DFT results

HfTiZnN [No. 186] by r2SCAN, intrinsic part, bands filled at 300 K => intrinsic spin Hall conductivity calculated with r²SCAN -198 ħ/e S/cm, collinear spin Hall conductivity from r2SCAN with spins parallel to the spin current 162 ħ/e S/cm
barium hydroxide iodide (Ba(OH)I) [No. 62] by r2SCAN, without spin-orbit coupling, over all directions => electron effective mass 0.38 m0